1. HfZrO4 in #7, C_{O} defect, on the O site with 2 Hf + 2 Zr neighbours at a mean 2.19 Å, net spin 1 μB at charge -1 and 0 μB at charge -2: HSE06 (remark: one charge is never the lowest (negative U); such barriers missed their lab check, and real ones can be far lower) classical electron capture barrier at charge -1 from the configuration coordinate diagram 0.69 eV, Marcus barrier for electron capture in charge state -1 0.68 eV
2. GaP, Va_{Ga} defect, net spin 2 μB at charge -1 and 1 μB at charge -2: r2SCAN (remark: the carrier changes its orbital on the way; from an extrapolated curve; such barriers missed their lab check, and real ones can be far lower) height of the crossing point above the initial-state minimum in the configuration coordinate diagram, hole capture at q = -2 0.58 eV
3. rutile SnO2 in #136, Ir_{Sn} defect, net spin 1 μB at charge +2 and 2 μB at charge +1: HSE06 (remark: such barriers missed their lab check, and real ones can be far lower) classical electron capture barrier at charge +2 from the configuration coordinate diagram 0.98 eV, Marcus barrier for electron capture in charge state +2 1.21 eV, height of the crossing point above the initial-state minimum in the configuration coordinate diagram, hole capture at q = +1 0.06 eV, Marcus barrier height for hole trapping at the defect with charge +1 0.06 eV
4. 3C-SiC, N_{i} defect, net spin 1 μB at charge +2 and 0 μB at charge +1: r2SCAN (remark: the spin is unsure; a lower electronic state was found; such barriers missed their lab check, and real ones can be far lower) classical electron capture barrier at charge +2 from the configuration coordinate diagram 0.85 eV, Marcus barrier for electron capture in charge state +2 0.79 eV, height of the crossing point above the initial-state minimum in the configuration coordinate diagram, hole capture at q = +1 0.05 eV, Marcus barrier height for hole trapping at the defect with charge +1 0.05 eV
5. diamond-cubic Ge in Fd-3m, C on Ge's site next to N on Ge's site, net spin 1 μB at charge -2 and 0 μB at charge -3: r2SCAN (remark: it has rearranged away from the named sites; one charge is never the lowest (negative U); depends on the cell's size; one charge would lose its carrier to a band; such barriers missed their lab check, and real ones can be far lower) classical electron capture barrier at charge -2 from the configuration coordinate diagram 0.03 eV, Marcus barrier for electron capture in charge state -2 0.03 eV
6. hexagonal GeO2, Mg_{Ge} defect, net spin 4 μB at charge +2 and 3 μB at charge +1, in a metastable form at charge +2 and +1: HSE06 (remark: the same atoms are lower as another defect; such barriers missed their lab check, and real ones can be far lower) height of the crossing point above the initial-state minimum in the configuration coordinate diagram, hole capture at q = +1 0.06 eV, Marcus barrier height for hole trapping at the defect with charge +1 0.05 eV
7. β-Ga2O3 in C2/m, C on O's site next to a vacancy of O, on the O site with 3 Ga neighbours at a mean 1.91 Å and the O site with 4 Ga neighbours at a mean 2.01 Å, net spin 1 μB at charge +1 and 0 μB at charge 0, in a metastable form at charge 0: DD-r2SCAN (remark: one charge is never the lowest (negative U); such barriers missed their lab check, and real ones can be far lower) classical electron capture barrier at charge +1 from the configuration coordinate diagram 0.02 eV, Marcus barrier for electron capture in charge state +1 0.04 eV
8. MgO, Mn_{Mg} defect, net spin 3 μB at charge +2 and 4 μB at charge +1: HSE06 (remark: the carrier changes its orbital on the way; from an extrapolated curve; such barriers missed their lab check, and real ones can be far lower) classical electron capture barrier at charge +2 from the configuration coordinate diagram 1.86 eV
9. InP, Pt_{In} defect, net spin 2 μB at charge +1 and 3 μB at charge 0: HISS (remark: the spin is unsure; from an extrapolated curve; such barriers missed their lab check, and real ones can be far lower) height of the crossing point above the initial-state minimum in the configuration coordinate diagram, hole capture at q = 0 0.04 eV
10. sapphire (Al2O3), Pt_{Al} defect, net spin 1 μB at charge -4 and 0 μB at charge -5: DD-r2SCAN (remark: it has rearranged away from the named sites; one charge is never the lowest (negative U); the same atoms are lower as another defect; an unsure charge correction; one vibration describes it poorly; such barriers missed their lab check, and real ones can be far lower) classical electron capture barrier at charge -4 from the configuration coordinate diagram 0.01 eV, Marcus barrier for electron capture in charge state -4 0.00 eV
11. InGaZnO4 in #10, W_{In}–Hf_{In} complex, with its cations ordered, on the In site with 6 O neighbours at a mean 2.19 Å and the In site with 6 O neighbours at a mean 2.19 Å, net spin 1 μB at charge +3 and 2 μB at charge +2, in a metastable form at charge +3: DD-r2SCAN (remark: the pair isn't bound at some charges; from an extrapolated curve; such barriers missed their lab check, and real ones can be far lower) classical electron capture barrier at charge +3 from the configuration coordinate diagram 0.04 eV
12. monoclinic HfO2 in #14, Va_{O}–W_{Hf} complex, on the O site with 4 Hf neighbours at a mean 2.20 Å, net spin 2 μB at charge +2 and 1 μB at charge +1, in a metastable form at charge +2: HISS (remark: the host also self-traps holes; such barriers missed their lab check, and real ones can be far lower) height of the crossing point above the initial-state minimum in the configuration coordinate diagram, hole capture at q = +1 1.80 eV, Marcus barrier height for hole trapping at the defect with charge +1 1.43 eV
13. monoclinic ZrO2 in P21/c, Mg on Zr's site, net spin 0 μB at charge 0 and 1 μB at charge -1: HSE06 (remark: one charge is never the lowest (negative U); one vibration describes it poorly; the host also self-traps holes; such barriers missed their lab check, and real ones can be far lower) height of the crossing point above the initial-state minimum in the configuration coordinate diagram, hole capture at q = -1 0.54 eV
14. β-Si3N4, Hf_{Si}–C_{Si} complex, net spin 0 μB at charge -2 and 1 μB at charge -3: HSE06 (remark: it has rearranged away from the named sites; such barriers missed their lab check, and real ones can be far lower) classical electron capture barrier at charge -2 from the configuration coordinate diagram 0.02 eV, Marcus barrier for electron capture in charge state -2 0.01 eV
15. tetragonal SrTiO3, Hg_{Ti} defect, net spin 0 μB at charge +2 and 1 μB at charge +1: HISS (remark: one charge is never the lowest (negative U); depends on the cell's size; may include a distortion of the host itself; such barriers missed their lab check, and real ones can be far lower) classical electron capture barrier at charge +2 from the configuration coordinate diagram 0.22 eV, Marcus barrier for electron capture in charge state +2 0.28 eV, height of the crossing point above the initial-state minimum in the configuration coordinate diagram, hole capture at q = +1 0.01 eV, Marcus barrier height for hole trapping at the defect with charge +1 0.00 eV
16. cubic In2O3, H_{i}–N_{O} complex, net spin 1 μB at charge +1 and 0 μB at charge 0, in a metastable form at charge 0: r2SCAN (remark: one charge is never the lowest (negative U); the host also self-traps holes; from an extrapolated curve; such barriers missed their lab check, and real ones can be far lower) height of the crossing point above the initial-state minimum in the configuration coordinate diagram, hole capture at q = 0 0.01 eV
17. ZrSiO4 in I41/amd, vacancy of Si, net spin 1 μB at charge -3 and 0 μB at charge -4: HSE06 (remark: one charge is never the lowest (negative U); the carrier changes its orbital on the way; such barriers missed their lab check, and real ones can be far lower) classical electron capture barrier at charge -3 from the configuration coordinate diagram 0.63 eV, Marcus barrier for electron capture in charge state -3 0.68 eV, Marcus barrier height for hole trapping at the defect with charge -4 0.22 eV
18. wurtzite GaN in P63mc, Li on Ga's site next to interstitial F, net spin 1 μB at charge 0 and 0 μB at charge -1: HISS (remark: the same atoms are lower as another defect; such barriers missed their lab check, and real ones can be far lower) classical electron capture barrier at charge 0 from the configuration coordinate diagram 0.91 eV, Marcus barrier for electron capture in charge state 0 0.82 eV, Marcus barrier height for hole trapping at the defect with charge -1 0.10 eV
19. AlN, Va_{Al}–Ca_{Al} complex, net spin 1 μB at charge -1 and 2 μB at charge -2, in a metastable form at charge -2: DD-r2SCAN (remark: the pair isn't bound at some charges; such barriers missed their lab check, and real ones can be far lower) classical electron capture barrier at charge -1 from the configuration coordinate diagram 0.11 eV, Marcus barrier for electron capture in charge state -1 0.09 eV, Marcus barrier height for hole trapping at the defect with charge -2 2.15 eV
20. wurtzite BeO, F_{O} defect, net spin 1 μB at charge -2 and 0 μB at charge -3, in a metastable form at charge -3: DD-r2SCAN (remark: one charge is never the lowest (negative U); such barriers missed their lab check, and real ones can be far lower) classical electron capture barrier at charge -2 from the configuration coordinate diagram 0.06 eV, Marcus barrier for electron capture in charge state -2 0.02 eV
21. Si, Cr_{i}–In_{Si} complex, net spin 4 μB at charge +1 and 5 μB at charge 0: HSE06 (remark: from an extrapolated curve; such barriers missed their lab check, and real ones can be far lower) height of the crossing point above the initial-state minimum in the configuration coordinate diagram, hole capture at q = 0 0.26 eV
22. ZnO, Va_{Zn}–F_{O} complex, net spin 1 μB at charge 0 and 0 μB at charge -1: DD-r2SCAN (remark: the carrier changes its orbital on the way; from an extrapolated curve; such barriers missed their lab check, and real ones can be far lower) height of the crossing point above the initial-state minimum in the configuration coordinate diagram, hole capture at q = -1 0.09 eV
23. GaAs, N_{i} defect, net spin 0 μB at charge +1 and 1 μB at charge 0, in a metastable form at charge +1: DD-r2SCAN (remark: one charge would lose its carrier to a band; such barriers missed their lab check, and real ones can be far lower) height of the crossing point above the initial-state minimum in the configuration coordinate diagram, hole capture at q = 0 0.03 eV, Marcus barrier height for hole trapping at the defect with charge 0 0.03 eV
24. rutile TiO2 in P42/mnm, Ir on Ti's site, net spin 2 μB at charge +1 and 1 μB at charge 0: r2SCAN (remark: depends on the cell's size; the host also self-traps holes; such barriers missed their lab check, and real ones can be far lower) height of the crossing point above the initial-state minimum in the configuration coordinate diagram, hole capture at q = 0 0.07 eV, Marcus barrier height for hole trapping at the defect with charge 0 0.08 eV